Crystal & Space group & System & Method & Remark & Result \\
\hline
Nb2SbO7F & Cmmm & -3% biaxial strain in the (001) plane & r²SCAN & - & harmonic mean of the directional hole effective masses 2.124 m_0; total energy per atom referenced to zero strain 45.86 meV/atom; ⟨σ$_{∥}$⟩ (tension positive) -21.59 GPa \\
C$_{6}$H$_{2}$B$_{2}$Cl$_{2}$Te$_{4}$ & P-1 & at 2 GPa & optB88-vdW & - & harmonic mean of the directional hole effective masses 1.075 m_0 \\
cubic perovskite strontium tin oxide & - & -1.5% biaxial strain in the (111) plane & GLLB-SC & doubtful & harmonic mean of the directional hole effective masses 1.233 m_0 \\
C$_{9}$H$_{4}$Cl$_{3}$IO & P-1 & at 6 GPa & N12 & - & harmonic mean of the directional hole effective masses 2.131 m_0 \\
Mg3Cd2ZnS6 & P3m1 & - & PBEsol & - & harmonic mean of the directional hole effective masses 0.571 m_0; shear modulus (VRH average) 19.00 GPa; VRH-averaged elastic modulus E 51.67 GPa; elastic constant C$_{11}$ 87.47 GPa; elastic constant C$_{12}$ 50.68 GPa \\
In4Al2P5As & P3m1 & +1.6% biaxial strain in the (0001) plane & r²SCAN & - & harmonic mean of the directional hole effective masses 0.256 m_0; total energy per atom referenced to zero strain 5.810 meV/atom; ⟨σ$_{∥}$⟩ (tension positive) 2.360 GPa \\
Mg2ZnHgTe4 & Amm2 & - & AK13 & - & harmonic mean of the directional hole effective masses 0.379 m_0 \\
Sc2SnTeSe4 & P1 & - & r²SCAN & - & harmonic mean of the directional hole effective masses 1.067 m_0 \\
Xe & Im-3m & +2.4% shear strain between [001] and [110] & MGGAC & doubtful & harmonic mean of the directional hole effective masses 2.362 m_0 \\
triclinic bismuth orthoniobate & - & -0.5% biaxial strain in the (010) plane & r²SCAN & doubtful & harmonic mean of the directional hole effective masses 1.284 m_0 \\
ordered YSc$_{0.5}$Ga$_{0.5}$N$_{2}$ & Fmmm & - & LMBJ & - & harmonic mean of the directional hole effective masses 0.466 m_0 \\
ordered PbZnS$_{0.5}$Se$_{1.5}$ & R3m & - & PBEsol & - & harmonic mean of the directional hole effective masses 0.528 m_0 \\
AgO$_{2}$Y & R-3m & - & PBEsol & doubtful & harmonic mean of the directional hole effective masses 0.761 m_0 \\
Hg$_{3}$Mg$_{2}$S$_{6}$Zn & P3m1 & at 1 GPa & mBJ & - & harmonic mean of the directional hole effective masses 0.585 m_0 \\
F$_{2}$OSn$_{2}$ & P4$_{2}$/nmc & - & PBEsol & - & harmonic mean of the directional hole effective masses 1.311 m_0 \\
ethanenitrile & P2$_{1}$/c & at 1.5 GPa & HSE06+D3(BJ) & doubtful & harmonic mean of the directional hole effective masses 3.918 m_0 \\
2H-stannic sulfide & - & - & r2SCAN+D3(BJ) & - & harmonic mean of the directional hole effective masses 1.093 m_0 \\
GdHO & R-3m & +3% biaxial strain in the (0001) plane & HSE06 & - & harmonic mean of the directional hole effective masses 0.788 m_0; maximum site-projected spin moment 6.848 Bohr magnetons \\
Cd$_{4}$SnTe$_{5}$ & R3m & - & vdW-DF-C09 & - & harmonic mean of the directional hole effective masses 0.677 m_0 \\
Cd$_{2}$O$_{4}$Ti & P4$_{3}$22 & on the lattice of Zn2TiO4 & r²SCAN & - & harmonic mean of the directional hole effective masses 1.153 m_0 \\
Si2CN4 & Aea2 & -3% biaxial strain in the (010) plane & HSE06 & doubtful & harmonic mean of the directional hole effective masses 2.140 m_0 \\
ZnGaF5 & Immm & +3% uniaxial strain along [100], other dimensions held & r²SCAN & - & harmonic mean of the directional hole effective masses 1.803 m_0; stress along the uniaxial loading direction (positive for tension) 6.386 GPa \\
CsRbH2Cl4 & I422 & - & HSE06 & doubtful & harmonic mean of the directional hole effective masses 1.727 m_0 \\
BrCl$_{4}$InK$_{4}$ & Cm & -2.4% biaxial strain in the (001) plane & SOGGA & - & harmonic mean of the directional hole effective masses 0.805 m_0 \\
BiInO$_{7}$Si$_{2}$ & C2 & - & r²SCAN & doubtful & harmonic mean of the directional hole effective masses 1.302 m_0 \\
PbLa2ZrO6 & R32 & - & MGGAC & - & harmonic mean of the directional hole effective masses 2.206 m_0 \\
Si2N2O & Cmc21 & +2.4% shear strain between [100] and [010] & PBEsol & - & harmonic mean of the directional hole effective masses 2.337 m_0; total energy per atom referenced to zero strain 1.571 meV/atom; shear component of the stress tensor 1.744 GPa \\
Cd$_{2}$O$_{8}$SnTi$_{2}$ & C2/m & - & r²SCAN & - & harmonic mean of the directional hole effective masses 1.433 m_0 \\
AsCdGa$_{2}$O$_{7}$P & R3 & - & r²SCAN & doubtful & harmonic mean of the directional hole effective masses 6.300 m_0 \\
wolframite-type MgWO4 & P2/c & - & BLYP & doubtful & harmonic mean of the directional hole effective masses 3.760 m_0 \\
KYIn2Cl6 & R3 & - & LDA & - & harmonic mean of the directional hole effective masses 4.074 m_0 \\
C$_{2}$F$_{2}$O$_{4}$Xe & C2/m & at 6 GPa & SCAN+rVV10 & doubtful & harmonic mean of the directional hole effective masses 2.664 m_0 \\